First-principles data

formula, symmetry, method, result, lab value
tetragonal Ca2Au2STeF2, No. 99, rev-vdW-DF2, ρ 7.447 g/cm³; average nearest-neighbor distance 2.579 Å; lattice constant a 4.000 Å; unit-cell edge length c 9.362 Å; mean bond length between the Au site and its 8 nearest neighbours 2.837 Å, -
rhombohedral Ti4Ru3, No. 148, DFT-PBEsol, ρ 8.174 g/cm³; average nearest-neighbor distance 2.624 Å; lattice constant a 11.48 Å; unit-cell edge length c 5.280 Å; mean bond length between the Ru site and its 14 nearest neighbours 2.826 Å, -
tetragonal Y2S2Te, No. 139, DFT-r2SCAN, ρ 4.485 g/cm³; average nearest-neighbor distance 2.870 Å; lattice constant a 4.475 Å; unit-cell edge length c 13.66 Å; mean bond length between the Y site and its 4 nearest neighbours 2.653 Å, -
tetragonal In2ZnSnSe4, No. 121, DFT-PBEsol, ρ 5.991 g/cm³; average nearest-neighbor distance 2.687 Å; lattice constant a 7.914 Å; unit-cell edge length c 6.458 Å; mean bond length between the In site and its 10 nearest neighbours 3.318 Å, -
Zr3TiSe8, Imm2, DFT-HSE06, ρ 5.170 g/cm³; average nearest-neighbor distance 2.568 Å; lattice constant a 9.004 Å; b-axis lattice constant 9.017 Å; unit-cell edge length c 15.09 Å, -
In2ZnTe2, P21/m, DFT-PBEsol, ρ 6.561 g/cm³; average nearest-neighbor distance 2.788 Å; lattice constant a 6.453 Å; b-axis lattice constant 4.210 Å; unit-cell edge length c 10.35 Å; lattice angle β of the conventional cell 97.81 °, -
hexagonal CaSc2HfO6, No. 187, DFT-r2SCAN, ρ 5.060 g/cm³; average nearest-neighbor distance 2.054 Å; lattice constant a 3.558 Å; unit-cell edge length c 12.11 Å; mean bond length between the Sc site and its 3 nearest neighbours 2.112 Å, -
monoclinic Ta4Ru5Ag, No. 12, DFT-r2SCAN, ρ 14.15 g/cm³; average nearest-neighbor distance 2.638 Å; lattice constant a 14.47 Å; b-axis lattice constant 4.237 Å; unit-cell edge length c 5.420 Å; lattice angle β of the conventional cell 109.1 °, -
tetragonal ZrScTi2Ni8Zn4, No. 139, DFT-r2SCAN, ρ 7.697 g/cm³; average nearest-neighbor distance 2.537 Å; lattice constant a 5.912 Å; unit-cell edge length c 11.89 Å; mean distance between the Zn site and its first-shell neighbors 2.674 Å, -
tetragonal Hf4WC2N3, No. 107, DFT-PBEsol, ρ 14.13 g/cm³; average nearest-neighbor distance 2.212 Å; lattice constant a 3.171 Å; unit-cell edge length c 22.53 Å; mean bond length between the W site and its 6 nearest neighbours 2.240 Å, -
tetragonal Ti4C5, No. 87, DFT-r2SCAN, ρ 4.135 g/cm³; average nearest-neighbor distance 2.111 Å; lattice constant a 6.915 Å; unit-cell edge length c 4.225 Å; mean distance between the C site and its first-shell neighbors 2.145 Å, -
monoclinic Pb2BiTaO6, No. 12, DFT-PBEsol, ρ 10.05 g/cm³; average nearest-neighbor distance 2.130 Å; lattice constant a 10.08 Å; b-axis lattice constant 5.872 Å; unit-cell edge length c 6.089 Å; lattice angle β of the conventional cell 124.4 °, -
orthorhombic TeO2Cl2, No. 43, r²SCAN+D3(BJ), ρ 3.181 g/cm³; average nearest-neighbor distance 1.988 Å; lattice constant a 10.62 Å; b-axis lattice constant 13.93 Å; unit-cell edge length c 6.505 Å; mean bond length between the Te site and its 2 nearest neighbours 1.783 Å, -
Zr4InSiC2, P-6m2, DFT-r2SCAN, ρ 6.374 g/cm³; average nearest-neighbor distance 2.480 Å; lattice constant a 3.348 Å; unit-cell edge length c 14.28 Å; mean bond length between the In site and its 12 nearest neighbours 3.259 Å, -
15R-zinc sulphide, -, DFT-HSE06, ρ 4.052 g/cm³; average nearest-neighbor distance 2.349 Å; lattice constant a 3.835 Å; unit-cell edge length c 47.02 Å; d_min(Zn–any atom) 2.348 Å, "a = 3.82, c = 46.8 Å (15R, hexagonal axes); ZnS (phase not stated): density 4.09 g/cm³ (300 K)"
trigonal SnMo2S8, No. 164, r²SCAN+D3(BJ), ρ 3.350 g/cm³; average nearest-neighbor distance 2.208 Å; lattice constant a 7.091 Å; unit-cell edge length c 6.455 Å; mean bond length between the Sn site and its 6 nearest neighbours 2.564 Å, -
rhombohedral CdCo3O4, No. 166, DFT-PBEsol, ρ 7.278 g/cm³; average nearest-neighbor distance 2.163 Å; lattice constant a 5.947 Å; unit-cell edge length c 7.894 Å; mean bond length between the Co site and its 6 nearest neighbours 2.163 Å, -
tetragonal MnCo2In3, No. 123, DFT-PBEsol, ρ 9.425 g/cm³; average nearest-neighbor distance 2.685 Å; lattice constant a 3.017 Å; unit-cell edge length c 10.01 Å; mean distance between the In site and its first-shell neighbors 2.856 Å, -
trigonal ZrMnTe4, No. 164, r²SCAN+rVV10, ρ 6.301 g/cm³; average nearest-neighbor distance 2.810 Å; lattice constant a 3.956 Å; unit-cell edge length c 12.77 Å; mean bond length between the Zr site and its 6 nearest neighbours 2.902 Å, -
orthorhombic TiNbRh6In4, No. 65, DFT-r2SCAN, ρ 10.37 g/cm³; average nearest-neighbor distance 2.713 Å, -
TaF3Br, C2/m, r²SCAN+D3(BJ), ρ 5.394 g/cm³; average nearest-neighbor distance 2.052 Å; lattice constant a 10.93 Å; b-axis lattice constant 6.275 Å; unit-cell edge length c 7.833 Å; lattice angle β of the conventional cell 133.2 °, -
monoclinic SrCu2F6, No. 12, DFT-r2SCAN, ρ 4.175 g/cm³; average nearest-neighbor distance 1.950 Å; lattice constant a 10.63 Å; b-axis lattice constant 3.875 Å; unit-cell edge length c 7.515 Å; lattice angle β of the conventional cell 122.3 °, -
orthorhombic YLuFe2In4, No. 38, DFT-r2SCAN, ρ 8.138 g/cm³; average nearest-neighbor distance 2.799 Å; lattice constant a 7.483 Å; b-axis lattice constant 4.280 Å; unit-cell edge length c 10.64 Å; mean bond length between the Fe site and its 9 nearest neighbours 2.856 Å, -
orthorhombic Pt5Al6, No. 71, DFT-r2SCAN, ρ 11.37 g/cm³; average nearest-neighbor distance 2.573 Å; lattice constant a 4.208 Å; b-axis lattice constant 6.260 Å; unit-cell edge length c 12.61 Å; mean distance between the Pt site and its first-shell neighbors 2.785 Å, -
rhombohedral Hf2Si5C7, No. 160, DFT-r2SCAN, ρ 5.815 g/cm³; average nearest-neighbor distance 1.922 Å; lattice constant a 3.202 Å; unit-cell edge length c 56.08 Å; mean bond length between the Hf site and its 4 nearest neighbours 2.106 Å, -
cubic TaMo, No. 227, DFT-r2SCAN, ρ 13.80 g/cm³; average nearest-neighbor distance 2.786 Å; lattice constant a 6.435 Å; mean bond length between the Ta site and its 8 nearest neighbours 2.786 Å, -
tetragonal Au5Pd, No. 123, DFT-r2SCAN, ρ 17.68 g/cm³; average nearest-neighbor distance 2.857 Å; lattice constant a 2.925 Å; unit-cell edge length c 11.98 Å; mean bond length between the Au site and its 12 nearest neighbours 2.901 Å, -
monoclinic Ru3Ni3Ge2Si2, No. 8, DFT-r2SCAN, ρ 8.236 g/cm³; average nearest-neighbor distance 2.357 Å; lattice constant a 12.40 Å; b-axis lattice constant 3.838 Å; unit-cell edge length c 6.922 Å; lattice angle β of the conventional cell 123.5 °, -
tetragonal MnNiSi4, No. 123, DFT-PBEsol, ρ 4.916 g/cm³; average nearest-neighbor distance 2.357 Å; lattice constant a 2.737 Å; unit-cell edge length c 10.19 Å; mean bond length between the Ni site and its 8 nearest neighbours 2.394 Å, -
B5AlN4Sb2, R3, DFT-r2SCAN, ρ 4.766 g/cm³; average nearest-neighbor distance 1.694 Å; lattice constant a 5.236 Å; unit-cell edge length c 16.75 Å; mean distance between the Sb site and its first-shell neighbors 2.249 Å, -
orthorhombic Ni3Se, No. 63, DFT-PBEsol, ρ 8.878 g/cm³; average nearest-neighbor distance 2.275 Å; lattice constant a 6.820 Å; unit-cell edge length c 4.921 Å; mean bond length between the Ni site and its 2 nearest neighbours 2.301 Å, -
orthorhombic BTe, No. 42, r²SCAN+rVV10, ρ 5.422 g/cm³; average nearest-neighbor distance 2.006 Å; lattice constant a 3.552 Å; b-axis lattice constant 15.55 Å; unit-cell edge length c 6.138 Å; mean bond length between the Te site and its 3 nearest neighbours 2.302 Å, -